PET-OMAD-S (machine-learned potential) predicts that Ti3InAl2 in P4/mmm has a volume of 17 Å³ per atom.